Calculations on the recoil ejection of ZrF2 from the surface of fluorinated monoclinic ZrO2(001), with 7.5 bridging F per nm² (kick along the outward normal to the group ZrF2 as a whole with ligands that it shared with its neighbours, which has 4 Zr-O and 2 F-Zr bonds to the surface and whose Zr lies 1.14 Å below the highest atom, 1.07 nm² cell at 0 K) with r2SCAN (remark: not checked against measurements) yield a ΔE for removal of neutral ZrF2 to infinity (all atoms frozen) of 16.88 eV.
With LAK with a full core hole on r2SCAN geometries, we obtain for an O atom (neighbours In at 2.09 Å (which has 5 O), In at 2.11 Å (5 O), In at 2.35 Å (6 O), In at 2.39 Å (6 O)) in a-InZnO (In:Zn = 5:1) (defect-free quenched configuration #2, spectral broadening 1 eV, measured ZnO peak used as the energy calibration standard) (remark: not checked against measurements; a learned potential made the glass) a σ_peak (O K-edge absorption, 1st of 2 peaks) of 1.23 Mb and an oxygen K-edge photoabsorption cross section at peak 2 of 2 of 0.89 Mb.
With PBEsol on HSE06 geometries, we obtain for a substitutional molybdenum impurity at the silicon site in 4H-silicon carbide (4H polytype, charge -1, spin 3/2, on the quasi-cubic site of Si, about Cs symmetry, nucleus: Si with 4 C at 1.84 to 1.90 Å, 3.09 Å from the atom with the most spin, mean of 2 alike) (remark: the isotropic part lacks core polarization) a Si-29 contact hyperfine constant of -23.1 MHz and an axial component b of the ²⁹Si hyperfine tensor (A∥ = a + 2b) of -0.82 MHz.
Calculations on a substitutional chromium impurity at the boron site in BN (boron nitride) in F-43m (charge 0, spin 3/2, about C2v symmetry, nucleus: B with 4 N at 1.53 to 1.58 Å, 2.66 Å from the atom with the most spin, mean of 4 alike) with HSE06 yield an atomic spin population (Voronoi partitioning) of 0.017 electrons, a l = 0 projected spin population in the atom's PAW sphere of 0.004 electrons and an atomic p spin population ρp (PAW sphere) of 0.008 electrons.
With ωB97M-V//ωB97X-D3(BJ), we obtain for the reactant complex of the gas-phase reaction Ru(cyclo[CHCHCHCHN])(EtCp) + C6H5OH → Ru(OC6H5)(cyclo[CHCHCHCHN]) + EtCpH (singlet; second reactant: a molecular model of a phenolic hydroxyl; surface modeled: an oxidised carbon mask, or a resist; EtCpH: 1-ethylcyclopentadiene) (remark: not checked against measurements) a relative enthalpy ΔH at 298 K (isolated reactants taken as zero) of -52.2 kJ mol⁻¹.
Calculations on a Zn atom (bonded to 4 O; 3.84 Å from the defect) at an O vacancy with one H 2.1 Å away (charge -1; as H on metal; the missing O was bonded to 1 Ga and 2 Zn; the metals nearest to the vacant site are Ga at 1.4 Å, Zn at 1.7 Å, Zn at 1.7 Å, Zn at 2.9 Å and Ga at 3.2 Å) in a-GaZnO (Ga:Zn = 1:5) with LAK on r2SCAN geometries (remark: such values missed their lab check; a learned potential made the glass; metals trap two of the electrons, and in HSE06 such forms are almost never as stable as charge +1; the sign means little, as η is near 1) yield a nuclear quadrupole coupling constant C_Q of ⁶⁷Zn of 27.1 MHz.
Calculations on the reaction WCl6(g) + 2 (CH3)2NNH2(g) → W(s) + 2 CH3NCH2(g) + N2(g) + 6 HCl(g) with rev-vdW-DF2 (remark: this method missed its lab check, putting depositions too far uphill) yield an E_elec(products) − E_elec(reactants) of 2.39 eV, a ΔG_rxn (200 °C, each gas at 1 bar) of -2.66 eV, a ΔG_rxn (300 °C, each gas at 1 bar) of -3.54 eV and a ΔG_rxn (400 °C, each gas at 1 bar) of -4.42 eV.
Calculations on gaseous Y(NH2)(OiPr)2⁻ (doublet, anion of: amidodiisopropoxoyttrium) with ωB97X-D3(BJ) yield an yttrium–nitrogen distance of 2.198 Å, an Y–O distance (center to ligand) of 2.069 Å, a N–Y–O angle of 108 degrees and an O–Y–O angle of 111 degrees.